Simulation summary

| Formula | Symmetry | Case | Theory | Remark | Result |
|---|---|---|---|---|---|
| CaCuF6 | R-3 | - | SevenNet-0 (machine-learned potential) | - | C11 20.23 GPa; C12 -3.04 GPa; C13 15.38 GPa; C33 40.63 GPa; C44 18.50 GPa |
| Ga4B3N6Sb | R3m | - | PET-OMat-S (machine-learned potential) | - | C11 -61.34 GPa; C12 416.8 GPa; C13 93.90 GPa; C33 292.0 GPa; C44 38.63 GPa |
| InGa2BN4 | R3m | - | PET-OMat-S (machine-learned potential) | doubtful: the cell is unstable against strain in DFT | C11 -528.2 GPa; C12 895.9 GPa; C13 85.47 GPa; C33 430.8 GPa; C44 21.47 GPa |
| Ca2MgAg4Cd3 | P-4m2 | - | PET-MAD-S 1.6 (machine-learned potential) | - | C11 44.56 GPa; C12 50.08 GPa; C13 46.17 GPa; C33 88.07 GPa; C44 19.07 GPa |
| ordered Ta0.5Nb0.5Pt2 | P-3m1 | - | PET-OMat-S (machine-learned potential) | - | C11 344.4 GPa; C12 197.9 GPa; C13 147.0 GPa; C33 371.6 GPa; C44 -27.53 GPa |
| ScWN3 | R3c | - | r2SCAN | doubtful: the cell is unstable against strain in DFT | C11 392.6 GPa; C12 186.2 GPa; C13 114.5 GPa; C33 260.5 GPa; C44 10.54 GPa |
| Mn7Co | R-3m | - | SevenNet-0 (machine-learned potential) | - | C11 244.1 GPa; C12 154.3 GPa; C13 127.4 GPa; C33 314.9 GPa; C44 17.01 GPa |
| Sc4CGa2 | I4/mmm | on the lattice of Y4CGa2 | SevenNet-0 (machine-learned potential) | doubtful: it relaxed to a cell whose proportions differ from the given one's by over 8% | C11 67.90 GPa; C12 13.59 GPa; C13 12.61 GPa; C33 27.00 GPa; C44 -15.76 GPa |
| Li4Co3IrTe8 | R-3m | - | SevenNet-l3i5 (machine-learned potential) | - | C11 61.51 GPa; C12 32.21 GPa; C13 35.37 GPa; C33 103.1 GPa; C44 -9.25 GPa |
| Mn2Pd4InAs | R-3m | - | MACE-MPA-0 (machine-learned potential) | - | C11 186.9 GPa; C12 115.8 GPa; C13 88.24 GPa; C33 221.0 GPa; C44 13.04 GPa |
| Cu2Si3 | P-3m1 | - | PET-OMAD-S (machine-learned potential) | - | C11 162.3 GPa; C12 109.2 GPa; C13 93.58 GPa; C33 125.4 GPa; C44 18.45 GPa |
| Pd2HfGe2 | I4/mmm | - | SevenNet-l3i5 (machine-learned potential) | - | C11 102.8 GPa; C12 189.9 GPa; C13 132.7 GPa; C33 230.8 GPa; C44 5.68 GPa |
| KAl6 | Pm-3m | - | PET-OMAD-S (machine-learned potential) | - | C11 86.48 GPa; C12 9.49 GPa; C44 -2.36 GPa |
| PtIn3 | I4/mmm | - | r2SCAN | doubtful: the cell is unstable against strain in DFT | C11 82.39 GPa; C12 94.52 GPa; C13 67.92 GPa; C33 117.0 GPa; C44 -23.21 GPa |
| TiAuNiGa | F-43m | - | PBEsol | doubtful: the cell is unstable against strain in DFT | C11 157.1 GPa; C12 172.9 GPa; C44 55.27 GPa |
| Cs2CuIrBr6 | Fm-3m | - | MACE-MPA-0 (machine-learned potential) | - | C11 9.15 GPa; C12 29.55 GPa; C44 13.51 GPa |
| CdGe2 | R-3m | on the lattice of MgGe2 | PET-OMat-S (machine-learned potential) | - | C11 87.28 GPa; C12 47.30 GPa; C13 71.82 GPa; C33 70.52 GPa; C44 10.02 GPa |
| VTaGe | I4/mmm | - | PBEsol | doubtful: the cell is unstable against strain in DFT | C11 182.0 GPa; C12 202.4 GPa; C13 106.6 GPa; C33 368.3 GPa; C44 19.13 GPa |
| HfPt2P2 | P-3m1 | - | PET-OMat-S (machine-learned potential) | - | C11 226.2 GPa; C12 184.8 GPa; C13 99.85 GPa; C33 209.4 GPa; C44 -25.56 GPa |
| UPb | Pm-3m | - | r2SCAN | doubtful: the cell is unstable against strain in DFT | C11 59.22 GPa; C12 75.08 GPa; C44 41.49 GPa |
| MnIr2Sn | Fm-3m | - | r2SCAN | doubtful: the cell is unstable against strain in DFT | C11 195.5 GPa; C12 232.3 GPa; C44 117.1 GPa |
| YAu2SnAl | P4/nmm | - | SevenNet-l3i5 (machine-learned potential) | - | C11 95.34 GPa; C12 95.49 GPa; C13 86.94 GPa; C33 127.7 GPa; C44 16.60 GPa |
| PtCu3Al4 | P4/mmm | - | MACE-MPA-0 (machine-learned potential) | - | C11 112.2 GPa; C12 133.5 GPa; C13 118.8 GPa; C33 201.7 GPa; C44 74.55 GPa |
| K2GeI6 | I4/m | - | PBEsol | doubtful: the cell is unstable against strain in DFT | C11 16.48 GPa; C12 19.81 GPa; C13 11.23 GPa; C33 21.20 GPa; C44 4.62 GPa |